| compound | symmetry | theory | E_form [eV per atom] |
|---|---|---|---|
| MnC2H3PO6·2H2O | P2_1/c, monoclinic | r²SCAN+U+rVV10 | -1.33 |